First-principles data

Calculations on ErZnSn2 (P4/nmm) with r2SCAN meta-GGA yield a bulk modulus B0 of 69 GPa.